Computed values

1. monoclinic gallium oxide, iron-for-gallium substitution next to a lithium-for-gallium substitution ($\mathrm{Fe_{Ga}}$–$\mathrm{Li_{Ga}}$), charge -2, spin 5/2, on the Ga site with 6 O at a mean 2.00 Å and the Ga site with 6 O at a mean 2.00 Å, about C1 symmetry, nucleus: O with 2 Ga at 1.81 to 1.93 Å, 1 Fe at 2.01 Å and 1 Li at 2.28 Å, 2.01 Å from the atom with the most spin: DD-PBE0 on HSE06 geometries ¹⁷O Fermi contact term -13.1 MHz, A$_{dip}$(¹⁷O) (A∥ = A$_{iso}$ + 2A_dip) -2.51 MHz, quadrupolar coupling constant χ of oxygen-17 4.39 MHz, site spin magnetisation (Voronoi-cell integration) 0.102 electrons
2. baddeleyite (zirconia), tantalum-for-zirconium substitution next to an oxygen interstitial ($\mathrm{Ta_{Zr}}$–$\mathrm{O_{i}}$), charge 0, spin 1/2, about C1 symmetry, nucleus: O with 3 Zr at 2.06 to 2.12 Å, 4.4 Å from the atom with the most spin: r2SCAN on HSE06 geometries (remark: this charge is never the stable one; in a test radical the isotropic part was over 25% off the all-electron value) ¹⁷O Fermi contact term -6.90 MHz, A$_{dip}$(¹⁷O) (A∥ = A$_{iso}$ + 2A_dip) -3.70 MHz
3. clean (001) face of HfO$_{2}$ in the monoclinic phase, O atom (bonded to N, and to 2 Hf of the surface) of intact adsorbed N2O, adsorbate coverage of 0.95 per nm²: HSE06 ΔSCF on r2SCAN+rVV10 geometries (remark: its lab check passed, but had no case like this; the surface is metastable, as it has a lower form) O 1s core-level binding energy (CLBE, from the surface's pre-adsorption vacuum level, aligned to one measured peak) 538.12 eV, ΔBE(O 1s) vs. the substrate peak 2.07 eV
4. O-site F in amorphous Ga-Zn mixed oxide ([Ga]:[Zn] = 1:5), mean of the values at the individual sites: DD-PBE0 + transition-state theory with r2SCAN prefactors (remark: a learned potential made the glass; not checked against measurements; a lower hop is often missed; one hop doesn't show how mobile it is) log10 Γ for the lowest-barrier hop of F to another site, Γ in s⁻¹, q = +1, 100 °C -5.6, log10 Γ for the lowest-barrier hop of F to another site, Γ in s⁻¹, q = +1, 250 °C -0.2, log10 Γ for the lowest-barrier hop of F to another site, Γ in s⁻¹, q = +1, 400 °C 2.8
5. hafnium nitride (HfN) (No. 225), I bound to the Hf vacancy, I coordination: 6 N + 12 Hf: r²SCAN lowest of the three local vibrational mode energies of I (host atoms fixed) 18 meV, I vibrational energy ħω (middle of three modes, frozen host lattice) 18 meV, highest of the three localised-mode energies of iodine (frozen host) 18 meV
6. atomic H adsorbed on Ni/Si-terminated NiSi(111) precovered with 1.3 (EtCp) per nm², in-plane cell area 1.54 nm²: optB88-vdW//rev-vdW-DF2 (remark: the same calculation in rev-vdW-DF2 missed its lab check on clean surfaces) formation energy w.r.t. H$_{2}$ gas -0.64 eV
7. OH-capped 4H-SiC(0001), one OH per top-layer Si atom, reaction O-H* + SiH3(NiPr2) → O-SiH3* + HNiPr2 (first ligand exchange), A = 0.98 nm² per surface cell: RPBE//r2SCAN+rVV10 (remark: r2SCAN+rVV10 missed its lab check on barriers; a higher saddle may lie on the way; a lower path may exist; on the hexagonally stacked one of this polytype's two terraces; the by-product is still bonded) reverse barrier height with respect to the products in their adsorbed state 0.17 eV
8. wurtzite gallium nitride, boron-for-gallium substitution next to a scandium-for-gallium substitution ($\mathrm{B_{Ga}}$–$\mathrm{Sc_{Ga}}$), lowest formation energy configuration for each q: r²SCAN (remark: not checked against measurements) Ω$_{rel}$ at q = 0 -7.6 Å^3, biaxial strain coefficient of the formation energy, (001) plane, tensile strain positive, charge state q = 0 121 meV/%, minimum ∂E$_{form}$/∂ε over orientations, uniaxial tension along [100] with lateral relaxation, charge state 0 36 meV/%, strain derivative of the defect formation energy for uniaxial stress along [100] (tensile strain positive), charge state 0, maximum over defect orientations 51 meV/%
9. the reaction RhH(CO)4* → Rh(CO)4* + H* on Rh(111) precovered with 9.9 H per nm², 1.01 nm² cell: r2SCAN+rVV10//rev-vdW-DF2 (remark: the same calculation in rev-vdW-DF2 missed its lab check on clean surfaces' barriers; the slab's lower magnetic state isn't used) E$_{a}$,app (from the gas-phase reactant) -3.96 eV
10. SiO2 on Si3N4, N atom (bonded to 3 Si at 1.68 to 1.75 Å; 2.7 Å from the defect's centre; 1.4 Å into the amorphous Si3N4 from the interface) at an N dangling bond (backed by two Si) with Se in place of the N (charge -2; 3.7 Å into the amorphous Si3N4 from the interface) in a stack: HSE06 ΔSCF (remark: atoms' shifts narrowly missed their lab check; one small model of the interface; atoms move off their sites) N 1s core-level shift with respect to the mean binding energy in the interior of a-Si$_{3}$N$_{4}$ without the defect -2.67 eV
11. CH3 adsorbed on Mo(321) precovered with 10.8 F per nm², 1.11 nm² cell: rev-vdW-DF2 adsorbate net charge from Bader charge analysis -0.34 e, Δφ on adsorption 0.06 eV, highest unscaled harmonic adsorbate frequency ω$_{max}$ 3000 cm⁻¹
12. AlMo$_{3}$ (No. 223), zirconium diffusing by the vacancy mechanism, occupying the Mo lattice site, associated with a missing Mo atom: PBEsol on r2SCAN geometries (remark: the same calculation in r2SCAN missed its lab check; an upper bound) diffusion activation energy at constant vacancy concentration 3.31 eV
13. titanium adatom defect on an unsupported 2H-WSe$_{2}$ monolayer with 2% in-plane biaxial tensile strain: HSE (remark: a charge is only barely stable; such values missed their lab check) double donor level (+2/+1) above E$_{v}$ 0.13 eV, double donor level (+2/+1) below E$_{c}$ 1.66 eV, charge-state transition energy E(+2/+1) on the absolute vacuum scale -5.43 eV
14. amorphous-phase GeS$_{2}$, reaction S-S + HBr → S-Br + H-S of one molecule with one S-S bond, at one 2.06 Å bond picked as typical, with the attacked S bonded to 2 S, and the leaving S to 1 S and 1 Ge at an angle of 96° to the bond: PBE0-D3(BJ) on r2SCAN+rVV10 geometries (remark: not checked against measurements; a learned potential made the glass) energy of the molecular precursor state relative to the gas-phase molecule plus the empty glass -0.20 eV
15. breaking of the Al-O bond in a cluster model of Al$_{2}$O$_{3}$, AlF$_{2}$(H$_{2}$O)-OAl(OH)$_{2}$(H$_{2}$O), by aqueous H$_{2}$O$_{2}$ along a pathway that preserves the latter's O-O bond, pathway with the entering group first bound to the metal, at 1 M etchant with 3 more explicit waters: ωB97M-V/SMD//B3LYP-D4 (remark: this method missed its lab check; includes the metal's uptake of water; the metal may hold too few waters; forms with a further bridge, which can be much lower, were left out) G(product complex) − G(separated reactants) at 25 °C -2.0 kJ mol⁻¹
16. Si(001)-(2×1):Br surface, apart from the reacting sites, reaction BH3(g) → BH2* + H* (dissociative adsorption) at the two atoms of one dimer (bare Si and bare Si), A = 2.36 nm² per surface cell: HSE06-D3(BJ)//r2SCAN+rVV10 (remark: r2SCAN+rVV10 missed its lab check on barriers; a higher saddle may lie on the way; the saddle covers only a later part of the step; the saddle covers only part of the step) reverse reaction barrier 0.04 eV
17. a-InZnO (In:Zn = 2:1), O atom (bonded to 3 In and 1 Zn at 2.04 to 2.21 Å), defect-free quenched configuration #5: LAK on r2SCAN geometries (remark: such values missed their lab check; a learned potential made the glass) ¹⁷O C_Q 1.28 MHz
18. zinc-blende aluminum arsenide (No. 216), diffusion of the $\mathrm{Sn_{Al}}$-$\mathrm{Va_{Al}}$ complex, path: the lowest for long-range travel, charge -2: GGA-PBEsol (remark: not checked against measurements) E$_{mig}$ 1.72 eV
19. amorphous phase of In-Ga-Zn-O with 2:3:1 cation stoichiometry, O atom (bonded to 1 In and 2 Zn at 1.86 to 2.06 Å), defect-free quenched configuration #3: r2SCAN with semicore states (remark: such values missed their lab check; a learned potential made the glass) ¹⁷O C_Q 4.61 MHz
20. HZO (HfZrO$_{4}$) (No. 7), silicon-for-hafnium substitution next to an oxygen interstitial ($\mathrm{Si_{Hf}}$–$\mathrm{O_{i}}$), polar orthorhombic phase, Hf and Zr in alternate (001) planes, charge -1, spin 1/2, about C1 symmetry, nucleus: Si with 6 O at 1.74 to 2.01 Å, part of the defect, 1.75 Å from the atom with the most spin: PBEsol on HSE06 geometries (remark: this charge is never the stable one; the isotropic part lacks core polarization) ²⁹Si a$_{iso}$ 15.8 MHz, anisotropic ²⁹Si hyperfine constant b (A∥ = a + 2b) -0.94 MHz
21. reaction SiH$_{3}$CH$_{3}$* → SiH$_{2}$CH$_{3}$* + H* on Si-terminated CoSi$_{2}$(111) precovered with 5.4 CH$_{3}$ per nm², in-plane cell area 1.12 nm²: harmonic transition-state theory on optB88-vdW//rev-vdW-DF2 (remark: the same calculation in rev-vdW-DF2 missed its lab check on clean surfaces' barriers; the surface itself rearranges; DFT didn't follow the whole path) lg(k$_{fwd}$/s⁻¹) at 200 °C 7.1, lg(k$_{fwd}$/s⁻¹) at 300 °C 7.9, lg(k$_{fwd}$/s⁻¹) at 400 °C 8.5, lg(k$_{rev}$/s⁻¹) at 300 °C, site-normalised, unit coverages 2.2, log10 of the reactive uptake coefficient at 300 °C, excluding site blocking by the layer -3.3
22. adsorbate-free wurtzite-type ZnO(10$\bar{1}$0), surface Zn atom (bonded to 3 O, and to N of the adsorbate; 0.1 Å above the adsorbate-free surface's top heavy atom; one of 2 alike) beside the adsorbed product of the step N2H4 → NHNH2* + H* (N2H4 dissociates at a bond to H), adsorbate coverage of 0.75 per nm²: PBEsol ΔSCF on r2SCAN+rVV10 geometries (remark: the product may have lower forms) ΔBE(Zn 2p3/2) vs. the substrate peak 0.08 eV
23. N diffusion along the Σ7 (0001) twist grain boundary in hcp Ru: GGA-PBEsol (remark: the same calculation in r2SCAN missed its lab check) activation energy for diffusion along [3$\bar{1}$$\bar{2}$0] (including any defect formation energy) 1.76 eV, activation energy for diffusion along [$\bar{1}$5$\bar{4}$0] (including any defect formation energy) 1.76 eV, activation energy difference relative to bulk diffusion, along the easiest direction 0.69 eV, Q$_{gb}$,min − Q$_{bulk}$ + E$_{seg}$ -0.82 eV
24. 4H-SiC (P63mc) with Mg on 2.78% of the C sites (1.3×10²¹ cm⁻³), periodic array of neutral dopants, site beside 4 Si (quasi-cubic), at the undoped r2SCAN lattice, site symmetry 1, no spin-orbit coupling: HSE06 on r2SCAN geometries (remark: not checked against measurements) calculated band gap E$_{g}$ of the undoped host 3.137 eV